First-principles data

Compound	Symmetry	System	Theory	Remark	Result
4H-CSi	No. 186	N_i-P_C complex, 4H polytype, charge 0, C1 symmetry, further mode above the host's phonon bands: the only one, largest on a C with 4 Si as neighbours	r2SCAN	-	vibrational frequency in the harmonic approximation 992 cm^-1
Nb	Im-3m	in shear on (112) along [-1-11], other stresses relaxed	r2SCAN	the structure may change to another form before the highest stress	ρv² of the slowest elastic wave under 21% shear strain -0.1 GPa
breaking of the Si-N bond by F⁻(aq) in silicon nitride modeled as the cluster Si(NH2)(OH)2-NHSiH3	-	3 further explicit waters, etchant at 1 mol/L, associative path	B3LYP-D4/C-PCM	this method missed its lab check; ωB97M-V's Si-N barriers are far below those from measured etch rates	Gibbs free energy at 25 °C of the upper point relative to the lower point (points taken from the ωB97M-V barrier) 81.5 kJ mol⁻¹
Al(Me-amd)(CH3) adsorbed on Ni(111)	-	Me-amd: N,N'-dimethylacetamidinate	optB88-vdW//rev-vdW-DF2	the same calculation in rev-vdW-DF2 missed its lab check	formation energy relative to Al(s), CH4(g), NH3(g) and H2(g) 1.73 eV
dissociative electron ionisation of an isolated C2H2 molecule giving neutral C2H, H⁺ and 2 outgoing electrons	-	parent molecule: acetylene	PBE0-D3(BJ)//ωB97X-D3(BJ)	-	thermochemical reaction threshold ΔE(0 K) 19.27 eV
gaseous InCl3(NH3)⁺	-	doublet, cation of: amminetrichloroindium	ωB97X-D3(BJ)	-	E_ZPE 1.154 eV; harmonic wavenumber of the lowest-frequency vibration 48 cm^-1; highest harmonic vibrational frequency 3559 cm^-1
non-crystalline In–Ga–Zn oxide with [In]:[Ga]:[Zn] = 4:2:3	-	Ga atom (bonded to 5 O; 3.70 Å from the defect) at interstitial H (charge -1; as H on metal; nearest metals In at 1.8 Å, In at 2.2 Å, Zn at 2.4 Å, In at 2.5 Å and In at 3.1 Å)	LAK on r2SCAN geometries	such values missed their lab check; a learned potential made the glass; usually not the lowest form at this charge	C_Q(⁷¹Ga) -20.8 MHz
ε-Cu3Sn	No. 59	(001) top surface, current in that plane and perpendicular to [100], single crystal with fully diffuse surfaces, with the a axis shorter than b	r2SCAN + a Boltzmann size-effect model	not checked against measurements; its bulk resistivity comes from a calculation that missed its lab check	resistivity at 295 K for a film thickness of 5 nm 13.6 μΩ-cm; resistivity at 295 K for a film thickness of 10 nm 10.2 μΩ-cm; resistivity at 295 K for a film thickness of 20 nm 8.22 μΩ-cm
C14 Ru2Sc	-	(10-11) top surface, current in that plane and perpendicular to [-12-10], single crystal with fully diffuse surfaces	r2SCAN + a Boltzmann size-effect model	not checked against measurements; its bulk resistivity comes from a calculation that missed its lab check	resistivity at 295 K for a film thickness of 5 nm 60.2 μΩ-cm; resistivity at 295 K for a film thickness of 10 nm 55.3 μΩ-cm; resistivity at 295 K for a film thickness of 20 nm 53.1 μΩ-cm
the gas-phase dissociative ionization e⁻ + mmp → Me2CO + CH2OMe⁺ + 2 e⁻	-	parent molecule: 1-methoxy-2-methyl-2-propoxyl radical	r2SCAN-D4//ωB97X-D3(BJ)	not checked against measurements	thermochemical reaction threshold ΔE(0 K) 7.20 eV
the reaction C2H2* + O* → CHC* + OH* on Pt(111)	-	-	r2SCAN+rVV10//rev-vdW-DF2	the same calculation in rev-vdW-DF2 missed its lab check	E_TS − E_IS, with the reactants adsorbed separately as the initial state 1.57 eV
free-standing brookite TiO2(001) slab with 7 cation layers	-	indexed on a 9.2 × 5.4 × 5.1 Å cell, bare	r2SCAN+rVV10	not checked against measurements	surface stress f_xx (x along the 5.44 Å cell edge, tensile > 0) -0.89 N/m; surface stress component perpendicular to the 5.44 Å axis (positive in tension) -1.31 N/m; absolute value of the shear surface stress τ_xy with x parallel to the 5.44 Å lattice vector 0.02 N/m